First-principles data

Within PBEsol+DMFT, the (101) surface of FeIn2Se4 (I-42m) (5.1 Å film) is found to have a largest long-lived d-shell local moment in the paramagnetic state of 3.814 Bohr magnetons and a largest instantaneous d-shell magnetic moment of 3.856 Bohr magnetons. Within PET-OMat-S+D3(BJ) (machine-learned potential), Bi5 Sb1 Se2 Te7 (Cm) is found to have a mean atomic volume of 32.1 Å³/atom. Within HSE06, the (0 0 1) surface of Au2 Cu2 Pd1 Zn2 (C2/m) (6.3 Å thin film) is found to have a mean density of states in a window of roughly ±0.2 eV centred on EF of 0.296 states/eV per atom. Within HSE06, Zr substituting for Sc (4-fold site) in CaMgSc4O8 (R3m) (1 in 16) (remark: doubtful: it includes the strain energy of another functional's geometry) is found to have a substitution energy of 2.53 eV. Within r²SCAN+rVV10, Re substituting for Mo (site 3 of 4) in WMo4S8Se2 (Cm) (1 in 12) (remark: doubtful) is found to have a net spin magnetization integrated over the cell of 0.434 Bohr magnetons and a highest spin magnetic moment among all atomic sites of 0.169 Bohr magnetons. The (1 1 0) surface of Al1 C1 Y1 (Cmcm) (6.5 Å thin film) was studied in rMS-RPBEl, where its work function equals 2.76 eV. Se substituting for Si in Mg2Si (Fm-3m) (1 in 16) was studied in MS-PBEl (remark: doubtful: it includes the strain energy of another functional's geometry), where its substitution energy equals -0.79 eV. Within LDA, the (1 0 0) surface of Hf1 S4 Ti1 (P21) (17.4 Å thin film) is found to have a theoretical smallest direct gap of 0.452 eV. The (11-20) surface of Ag1 Cu2 Ni1 (R3m) (5.3 Å thin film) was studied in EAM (force field), where its surface energy per unit area equals 1.41 J m⁻². Within r2SCAN, a neutral Te-on-In antisite defect (Te_In) in Ba1 In2 Te4 (I422) (28-atom supercell, referenced to the pure elements) is found to have a formation enthalpy of 2.78 eV. Within optPBE-vdW, a neutral Mo-on-V antisite in V2WMoS8 (P-6m2) (36-atom cell, from the pure elements) (remark: doubtful: it includes the strain energy of another functional's geometry) is found to have a formation enthalpy of 0.26 eV. Within BEEF-vdW, a substitutional P impurity at the C site (P_C) (site 4 of 4) in C7 Ta5 V2 (R-3m) (14.3% P doping) is found to have a mean density of states in a window of roughly ±0.4 eV centred on EF of 0.449 states/eV per atom.